| formula | system | method | Zr–O coordination distance for the bound carboxyl group [Å] | r(Zr–OH), ligand alcohol [Å] | d(Zr–OH) [Å] | shortest Zr–OH2 bond length [Å] | longest Zr–OH2 bond length [Å] |
|---|---|---|---|---|---|---|---|
| [Zr(C<sub>2</sub>H<sub>3</sub>O<sub>3</sub>)(OH)(H<sub>2</sub>O)<sub>5</sub>]²⁺ complex in water | dodecahedral, singlet, ligand bound by 1 alcohol OH and 1 carboxyl O, protonated at coordinated alcohol O; ligand, in any protonation state: glycolate | B3LYP-D4/C-PCM with no outer waters | 2.116 | 2.291 | 1.980 | 2.273 | 2.364 |